First-principles data

At the r²SCAN level, Ba3 Lu2 O5 Se1 (space group P4/mmm) shows an occupation n_5p per Ba atom of 5.9, an occupied Ba 5p band center relative to the valence band maximum of -11.97 eV, an occupation n_5d per Lu atom of 1.4, an occupied Lu 5d band center relative to the valence band maximum of -2.87 eV, an occupation n_4f per Lu atom of 14 and an occupied Lu 4f band center relative to the valence band maximum of -2.22 eV.

According to r²SCAN, In1 O9 Ta3 (space group Pnma) has an occupation n_5s per In atom of 0.5, an occupied In 5s band center relative to the valence band maximum of -5.47 eV, an occupation n_5p per In atom of 0.6, an occupied In 5p band center relative to the valence band maximum of -4.05 eV, an occupation n_5d per Ta atom of 2.3 and an occupied Ta 5d band center relative to the valence band maximum of -4.52 eV.

At the r²SCAN level, O2 S1 Sc1 Y1 (space group P21/m) shows an occupation n_4d per Y atom of 1.4, an occupied Y 4d band center relative to the valence band maximum of -2.99 eV, an occupation n_3d per Sc atom of 1.3, an occupied Sc 3d band center relative to the valence band maximum of -3.10 eV, an occupation n_2p per O atom of 4.9 and an occupied O 2p band center relative to the valence band maximum of -3.00 eV.

At the r²SCAN level, Ce3 In1 Pt3 Sn2 (space group Amm2) shows an occupation n_5d per Ce atom of 2.2, a centroid of the occupied Ce 5d PDOS (E_F = 0) of -2.71 eV, an occupation n_4f per Ce atom of 1.2, a centroid of the occupied Ce 4f PDOS (E_F = 0) of -0.25 eV, an occupation n_5d per Pt atom of 8.9 and a centroid of the occupied Pt 5d PDOS (E_F = 0) of -3.57 eV.

According to r²SCAN, Sc6TeSe3 (space group P21/m) has an occupation n_4p per Se atom of 4.7 and a centroid of the occupied Se 4p PDOS (E_F = 0) of -5.11 eV.

According to r2SCAN+rVV10, LaRuSb3 (space group Pbcm) has an occupation n_5d per La atom of 2.3, a centroid of the occupied La 5d PDOS (E_F = 0) of -2.79 eV, an occupation n_4f per La atom of 0.2, a centroid of the occupied La 4f PDOS (E_F = 0) of -1.65 eV, an occupation n_4d per Ru atom of 7.6 and a centroid of the occupied Ru 4d PDOS (E_F = 0) of -2.48 eV.

According to r2SCAN+rVV10, Br8 Pt1 Sr2 (space group C2/m) has an occupation n_5d per Pt atom of 8.3, an occupied Pt 5d band center relative to the valence band maximum of -3.47 eV, an occupation n_4p per Br atom of 5.5 and an occupied Br 4p band center relative to the valence band maximum of -1.52 eV.

According to r2SCAN+rVV10, Cl5 Na1 Sn1 Tl2 (space group Cmc21) has an occupation n_6s per Tl atom of 2.0, an occupied Tl 6s band center relative to the valence band maximum of -3.50 eV, an occupation n_6p per Tl atom of 0.7, an occupation n_5s per Sn atom of 1.9, an occupied Sn 5s band center relative to the valence band maximum of -4.64 eV and an occupation n_5p per Sn atom of 1.3.

According to r²SCAN, Rh5 Zn1 (space group P4/mmm) has an occupation n_4d per Rh atom of 8.2, a centroid of the occupied Rh 4d PDOS (E_F = 0) of -2.95 eV, an occupation n_3d per Zn atom of 10 and a centroid of the occupied Zn 3d PDOS (E_F = 0) of -7.19 eV.

At the r²SCAN level, Gd7 Pd3 (space group P63mc) shows an occupation n_5d per Gd atom of 2.1, a centroid of the occupied Gd 5d PDOS (E_F = 0) of -1.65 eV, an occupation n_4f per Gd atom of 7.0, a centroid of the occupied Gd 4f PDOS (E_F = 0) of -5.73 eV, an occupation n_4d per Pd atom of 9.2 and a centroid of the occupied Pd 4d PDOS (E_F = 0) of -3.67 eV.

According to r²SCAN, Ag2 Au3 Sn2 (space group P-1) has an occupation n_5p per Sn atom of 2.9 and a centroid of the occupied Sn 5p PDOS (E_F = 0) of -3.60 eV.

According to r2SCAN+rVV10, C38H22Br2N2O6Zn (space group P-1) has an occupation n_2p per N atom of 3.6, an occupied N 2p band center relative to the valence band maximum of -4.59 eV, an occupation n_1s per H atom of 0.7, an occupied H 1s band center relative to the valence band maximum of -6.08 eV, an occupation n_3d per Zn atom of 10 and an occupied Zn 3d band center relative to the valence band maximum of -4.20 eV.

At the r2SCAN+rVV10 level, C6H26As2Mn3N8S6 (space group P-1) shows an occupation n_3p per S atom of 4.8 and an occupied S 3p band center relative to the valence band maximum of -2.97 eV.

According to r2SCAN+rVV10, Br6 K4 Mg1 (space group R-3c) has an occupation n_3p per K atom of 6.0, an occupied K 3p band center relative to the valence band maximum of -11.77 eV, an occupation n_4p per Br atom of 5.8 and an occupied Br 4p band center relative to the valence band maximum of -0.94 eV.

At the r²SCAN level, Mo2 Pt1 (space group I41/amd) shows an occupation n_4d per Mo atom of 5.2, a centroid of the occupied Mo 4d PDOS (E_F = 0) of -2.56 eV, an occupation n_5d per Pt atom of 8.7 and a centroid of the occupied Pt 5d PDOS (E_F = 0) of -4.23 eV.

At the r²SCAN level, Ga2 In1 Pd8 (space group C2/m) shows an occupation n_4s per Ga atom of 1.1, a centroid of the occupied Ga 4s PDOS (E_F = 0) of -7.17 eV, an occupation n_4p per Ga atom of 2.0 and a centroid of the occupied Ga 4p PDOS (E_F = 0) of -3.95 eV.